r2SCAN meta-GGA predicts that V-phase Nb4Ni4Si7 has a R(450 nm) of 40 %, a R(550 nm) of 50 %, a R(633 nm) of 53 % and a R(650 nm) of 53 %.
r2SCAN meta-GGA predicts that GaRh2Si in P4/mmm has a R(450 nm) of 49 %, a R(550 nm) of 48 %, a R(633 nm) of 52 % and a R(650 nm) of 53 %.
r2SCAN meta-GGA gives Ru2Rh3Pt in Cmcm a R(450 nm) of 75 %, a R(550 nm) of 77 %, a R(633 nm) of 80 % and a R(650 nm) of 80 %.
r2SCAN+rVV10 gives AgIn4SbSe8 in R3m a R(450 nm) of 33 %, a R(550 nm) of 34 %, a R(633 nm) of 34 % and a R(650 nm) of 33 %.
r2SCAN meta-GGA predicts that Ca2SnZn5 in Cmcm has a R(450 nm) of 53 %, a R(550 nm) of 59 %, a R(633 nm) of 57 % and a R(650 nm) of 58 %.
r2SCAN meta-GGA gives ordered Sr0.5Ca0.5Ga2 in Imm2 a R(450 nm) of 63 %, a R(550 nm) of 58 %, a R(633 nm) of 54 % and a R(650 nm) of 55 %.
r2SCAN meta-GGA gives Au4Ba2Ga3Pd in P-4m2 a R(450 nm) of 59 %, a R(550 nm) of 58 %, a R(633 nm) of 62 % and a R(650 nm) of 62 %.
r2SCAN meta-GGA predicts that Ba3Pd2Sn3 in Cmcm has a R(450 nm) of 45 %, a R(550 nm) of 44 %, a R(633 nm) of 46 % and a R(650 nm) of 46 %.
r2SCAN meta-GGA predicts that Rh5Si2Y in Immm has a R(450 nm) of 54 %, a R(550 nm) of 57 %, a R(633 nm) of 59 % and a R(650 nm) of 60 %.
r2SCAN+rVV10 predicts that GaNSr2 in Pnma has a R(450 nm) of 30 %, a R(550 nm) of 24 %, a R(633 nm) of 20 % and a R(650 nm) of 20 %.
r2SCAN meta-GGA gives Ag2AuY2 in I4/mmm a R(450 nm) of 41 %, a R(550 nm) of 46 %, a R(633 nm) of 53 % and a R(650 nm) of 52 %.
r2SCAN meta-GGA predicts that HfCuGeAs in P4/nmm has a R(450 nm) of 48 %, a R(550 nm) of 48 %, a R(633 nm) of 46 % and a R(650 nm) of 47 %.
r2SCAN meta-GGA predicts that CrRh2Zn in Fm-3m has a R(450 nm) of 58 %, a R(550 nm) of 64 %, a R(633 nm) of 63 % and a R(650 nm) of 63 %.
r2SCAN meta-GGA predicts that Ca2LiPd3 in R-3m has a R(450 nm) of 49 %, a R(550 nm) of 50 %, a R(633 nm) of 49 % and a R(650 nm) of 49 %.
r2SCAN meta-GGA gives BaCu3P3 in Pm-3n a R(450 nm) of 12 %, a R(550 nm) of 66 %, a R(633 nm) of 74 % and a R(650 nm) of 73 %.
r2SCAN meta-GGA gives BeNi2Sc2 in C2/c a R(450 nm) of 53 %, a R(550 nm) of 53 %, a R(633 nm) of 55 % and a R(650 nm) of 57 %.
r2SCAN meta-GGA predicts that AlGe2In2RhSc3 in Amm2 has a R(450 nm) of 51 %, a R(550 nm) of 48 %, a R(633 nm) of 48 % and a R(650 nm) of 47 %.
r2SCAN meta-GGA gives Ag8Au2Mg in C2/m a R(450 nm) of 74 %, a R(550 nm) of 92 %, a R(633 nm) of 93 % and a R(650 nm) of 94 %.
r2SCAN meta-GGA predicts that C4Er4Ni13 in Cmmm has a R(450 nm) of 49 %, a R(550 nm) of 52 %, a R(633 nm) of 54 % and a R(650 nm) of 54 %.
r2SCAN meta-GGA predicts that As2NiTi in Pnma has a R(450 nm) of 47 %, a R(550 nm) of 48 %, a R(633 nm) of 49 % and a R(650 nm) of 49 %.
r2SCAN meta-GGA predicts that Al4Au3Ba2In in P-4m2 has a R(450 nm) of 48 %, a R(550 nm) of 59 %, a R(633 nm) of 61 % and a R(650 nm) of 62 %.
r2SCAN meta-GGA gives AsBa2Pt6Si in R-3m a R(450 nm) of 48 %, a R(550 nm) of 47 %, a R(633 nm) of 46 % and a R(650 nm) of 47 %.
r2SCAN meta-GGA gives AsHfOs in P-62m a R(450 nm) of 52 %, a R(550 nm) of 49 %, a R(633 nm) of 48 % and a R(650 nm) of 48 %.
r2SCAN meta-GGA predicts that Ge2NiY3Zn3 in P-62m has a R(450 nm) of 47 %, a R(550 nm) of 54 %, a R(633 nm) of 49 % and a R(650 nm) of 49 %.
r2SCAN meta-GGA predicts that Hf2Pt9Zn in P4/mmm has a R(450 nm) of 60 %, a R(550 nm) of 61 %, a R(633 nm) of 60 % and a R(650 nm) of 59 %.
r2SCAN meta-GGA predicts that B3Mo3Ni in Cmcm has a R(450 nm) of 52 %, a R(550 nm) of 59 %, a R(633 nm) of 59 % and a R(650 nm) of 59 %.
r2SCAN meta-GGA predicts that La2CoInGa in P4/mmm has a R(450 nm) of 56 %, a R(550 nm) of 55 %, a R(633 nm) of 52 % and a R(650 nm) of 53 %.
r2SCAN meta-GGA predicts that ScNi4Ga in Cmmm has a R(450 nm) of 53 %, a R(550 nm) of 60 %, a R(633 nm) of 63 % and a R(650 nm) of 63 %.
r2SCAN meta-GGA gives Rh7Sb6Sc4 in Im-3m a R(450 nm) of 45 %, a R(550 nm) of 50 %, a R(633 nm) of 53 % and a R(650 nm) of 56 %.
r2SCAN meta-GGA gives La2ZrAg in P4/mmm a R(450 nm) of 62 %, a R(550 nm) of 63 %, a R(633 nm) of 68 % and a R(650 nm) of 69 %.
r2SCAN meta-GGA predicts that PtRh2Sn4 in C2/m has a R(450 nm) of 47 %, a R(550 nm) of 54 %, a R(633 nm) of 57 % and a R(650 nm) of 57 %.
r2SCAN meta-GGA gives Au4SnZn4 in I4/m a R(450 nm) of 79 %, a R(550 nm) of 82 %, a R(633 nm) of 82 % and a R(650 nm) of 82 %.